First-principles data

formula	space group	system	theory	remark	result	experiment
tetragonal cadmium arsenide CdAs2	I4122, tetragonal	-	WC	doubtful: it includes the strain energy of another functional's geometry	E_form -0.03 eV/atom	formation enthalpy -4.2 kcal/mol, or -0.0607 eV/atom (298 K)
MnAu2Ga	Fm-3m	-1.2% uniaxial strain along [110]	HSE06	doubtful: the k-mesh, or the interpolation on it, may be too coarse	strain energy per atom 0.009 meV atom⁻¹; uniaxial stress σ (positive in tension) -0.246 GPa	-